According to ωB97M-V/SMD//B3LYP-D4, In–As oxidation by H$_{2}$O$_{2}$(aq) in InAs modeled as the In(OH)$_{2}$(H$_{2}$O)-AsH$_{2}$ cluster (non-concerted oxidation, 1 mol dm⁻³ etchant, no further explicit water molecules) (remark: this method missed its lab check; includes the metal's uptake of water; the metal may hold too few waters) has an electronic energy of the fourth transition state relative to the separated reactants (In-As breaks) of -285.9 kJ/mol and an electronic energy of the product complex relative to the separated reactants of -305.8 kJ/mol.